Compound	Space group	System	experimental value	Theory	Result
MnRuCu3As	P4/nmm	-	-	DFT (r2SCAN)	density ρ 8.95 g/cc; energy relative to competing phases 158 meV atom⁻¹; cohesive energy (E_coh) 4.05 eV per atom; Fermi-level density of states 0.27 per eV per atom
LaAl4Si3	Cmcm	-	-	DFT-PBEsol	density ρ 3.62 g/cc; Fermi-level density of states 0.41 per eV per atom
Ga3ZrO6	Pnnm	-	-	DFT (r2SCAN)	density ρ 5.44 g/cc; energy relative to competing phases 174 meV atom⁻¹; cohesive energy (E_coh) 5.47 eV per atom
aluminum oxide (Al2O3)	P4/m	-	Al2O3 (R-3c): density = 3.98 g/cm³ (ceramic, sintered); Al2O3 (phase not stated): cohesive energy = 6.386 eV per atom (heats of formation)	DFT (r2SCAN)	density ρ 3.06 g/cc; energy relative to competing phases 138 meV atom⁻¹; cohesive energy (E_coh) 6.31 eV per atom
potassium calcium ruthenium phosphide (KCaRu4P4)	P4/mmm	-	-	DFT (r2SCAN)	density ρ 5.57 g/cc; cohesive energy (E_coh) 5.07 eV per atom; Fermi-level density of states 0.275 per eV per atom
Al2V2S5	R-3m	-	-	r2SCAN+rVV10	density ρ 3.06 g/cc; energy relative to competing phases 44 meV atom⁻¹; cohesive energy (E_coh) 4.89 eV per atom
lithium cadmium germanide (Li2CdGe)	F-43m	-	-	r2SCAN+D4	density ρ 5.01 g/cc; energy relative to competing phases -18 meV atom⁻¹
Fe3PS6	Cm	-	-	r2SCAN+rVV10	density ρ 3.09 g/cc; energy relative to competing phases 159 meV atom⁻¹; cohesive energy (E_coh) 4.05 eV per atom
hafnium carbide (Hf5C2)	Cm	-	-	DFT (r2SCAN)	density ρ 12.72 g/cc; energy relative to competing phases 10 meV atom⁻¹; Fermi-level density of states 0.38 per eV per atom
K2SiP2	Ibam	-	-	DFT (r2SCAN)	density ρ 2.06 g/cc; cohesive energy (E_coh) 3.24 eV per atom
iron oxide (Fe4O5)	C2	-	-	r2SCAN+U	density ρ 4.81 g/cc; energy relative to competing phases 152 meV atom⁻¹
aluminum tin nitride (AlSnN)	P3m1	-	-	r2SCAN+rVV10	density ρ 5.63 g/cc; energy relative to competing phases 94 meV atom⁻¹; cohesive energy (E_coh) 5.03 eV per atom; Fermi-level density of states 0.13 per eV per atom
zirconium molybdenum oxide (ZrMo2O7)	P21/c	spin polarisation off	-	r2SCAN+rVV10	density ρ 5.68 g/cc; cohesive energy (E_coh) 6.32 eV per atom; Fermi-level density of states 0.246 per eV per atom
MgB2N2	R-3m	-	-	DFT (r2SCAN)	density ρ 3.40 g/cc; energy relative to competing phases 409 meV atom⁻¹; cohesive energy (E_coh) 5.43 eV per atom
CsMg(BF4)3	R-3	-	-	DFT (r2SCAN)	density ρ 2.91 g/cc; cohesive energy (E_coh) 5.13 eV per atom
Co-Rh-Bi compound CoRhBi3	Cmmm	-	-	r2SCAN+rVV10	density ρ 11.03 g/cc; energy relative to competing phases 182 meV atom⁻¹; cohesive energy (E_coh) 3.65 eV per atom; Fermi-level density of states 0.47 per eV per atom
thallium iron oxide (TlFeO2)	R32	-	-	r2SCAN+U	density ρ 7.52 g/cc; energy relative to competing phases -20 meV atom⁻¹
rhodium tungsten oxide (Rh2WO6)	P42/mnm	-	-	r2SCAN+rVV10	density ρ 8.37 g/cc; energy relative to competing phases -10 meV atom⁻¹; cohesive energy (E_coh) 5.67 eV per atom
scandium aluminum oxide (ScAl3O6)	Pbca	-	-	DFT (r2SCAN)	density ρ 3.49 g/cc; energy relative to competing phases 55 meV atom⁻¹; cohesive energy (E_coh) 6.58 eV per atom
Zr-Nb-Fe compound ZrNb3Fe8	P-4m2	-	-	DFT-PBEsol	density ρ 8.87 g/cc; energy relative to competing phases 24 meV atom⁻¹; Fermi-level density of states 1.13 per eV per atom
MgGaAt5	C2/m	-	-	r2SCAN+rVV10	density ρ 6.14 g/cc; energy relative to competing phases 51 meV atom⁻¹
GeSi2N4	R-3	-	-	DFT (r2SCAN)	density ρ 3.99 g/cc; energy relative to competing phases -4 meV atom⁻¹; cohesive energy (E_coh) 5.54 eV per atom
zinc molybdenum oxide (Zn2MoO5)	Pna21	-	-	DFT (r2SCAN)	density ρ 4.70 g/cc; energy relative to competing phases 35 meV atom⁻¹; cohesive energy (E_coh) 4.71 eV per atom
Y2ZrGeTe6	Fdd2	-	-	r2SCAN+rVV10	density ρ 5.60 g/cc